Calculated properties

Calculations on Br2 H4 Mn1 O2 (C2/m, No. 12) with PBEsol (remark: not the ground state) yield an atomic volume of 14.3 A^3/atom. Calculations on C4 N4 Nb7 Ta1 (C2, No. 5) (+2.4% isotropic strain within the (001) plane) with PBEsol yield an electronic DOS in a window of about ±0.4 eV centered on the Fermi energy of 0.539 states/eV per atom, a strain-induced change in total energy of 20.41 meV atom⁻¹ and an average of the two in-plane principal stresses (tension taken as positive) of 12.09 GPa. With PET-OMat-S (machine-learned potential), we obtain for A15 V3As a softest optical mode frequency at q = 0 (negative if unstable) of 148.3 1/cm. With PBEsol, we obtain for monoclinic NaOH (remark: without LO-TO splitting) a highest optical phonon frequency at Γ of 3758 1/cm. With RPBE, we obtain for Ba2 Nb1 O6 Ru1 (P4/mmm, No. 123) a calculated energy gap of 0.00 eV. With PET-OMat-S (machine-learned potential), we obtain for a two-dimensional (2D) nanosheet of Hf1 I2 Te2 a softest optical mode frequency at q = 0 (negative if unstable) of 40.36 1/cm. Calculations on In1 Li2 Pt1 (F-43m, No. 216) with PBE yield an enthalpy of formation of -0.57 eV atom⁻¹. With PBE, we obtain for Cu2 Ni1 Zn1 (P4/mmm, No. 123) (pressurized to 4.5 GPa) an electronic DOS in a window of about ±0.2 eV centered on the Fermi energy of 0.272 states/eV per atom and an average electron speed at the Fermi level of 6.452 10⁵ m/s. Calculations on CdCl2-type NiCl2 (-1% isotropic strain within the (0001) plane) with r2SCAN yield a net magnetization of 0.67 μ_B/atom. Calculations on K2 Mg1 O4 Sn1 (F-43m, No. 216) with HSE06@PBE yield a calculated Eg (direct) of 3.323 eV. With PET-MAD-S 1.6 (machine-learned potential), we obtain for 4H-Ge (sheared by +1.8% between the [1-100] and [11-20] axes) a strain-induced change in total energy of 0.775 meV atom⁻¹ and a τ of 0.633 GPa. With PET-OMat-S (machine-learned potential), we obtain for N8 Si3 Zr3 (P-6, No. 174) a softest optical mode frequency at q = 0 (negative if unstable) of -113.0 1/cm. Calculations on Li3 Te4 V1 (Pm-3m, No. 221) with PBEsol yield a net magnetization of 0.52 μ_B/atom. Calculations on MnZrO3 (R3c) with PBEsol (remark: not the ground state) yield a net magnetization of 1.00 μ_B/atom. With r2SCAN, we obtain for a two-dimensional (2D) nanosheet of S2 Sn1 (both in-plane lattice constants changed by +3%) (remark: doubtful) a hole eff. mass (directional harmonic avg.) of 1.850 m_e. Calculations on F1 Rb1 (F-43m, No. 216) with r2SCAN yield a total energy with respect to the NaCl-type structure of 122.4 meV atom⁻¹.